1. clean molybdenum (110) surface, reaction GaCl3 → GaCl2* + Cl* at a full inhibitor layer of butanethiol (bound by BuSH → C4H9S* + ½ H2; 5.9 per nm²), less one molecule per cell,, A = 1.54 nm², P = 10 Pa: transition-state theory on rev-vdW-DF2//r²SCAN+rVV10 (remark: not checked against measurements; from a constrained structure, not a true saddle; the inhibitors move aside, over an unknown barrier; the top may be a constrained point on the way into the layer; with estimated vibrations) log10 of the reaction probability per surface collision at 250 °C 0.0
2. bare TiN(100), reaction [C2H5O]* + Ru(EtCp)2 → EtCp* + [C2H5O]Ru(EtCp) (Ru(EtCp)2 = bis(ethylcyclopentadienyl)ruthenium) at a full inhibitor layer of ethanol (bound by EtOH → C2H5O* + ½ H2; 6.7 per nm²), less one molecule per cell,, 1.78 nm² cell, gas at 10 Pa: transition-state theory on optB88-vdW//r²SCAN+rVV10 (remark: not checked against measurements; a lower path may exist; from a constrained structure, not a true saddle; with estimated vibrations) log10 of the reaction probability per surface collision at 250 °C -54.7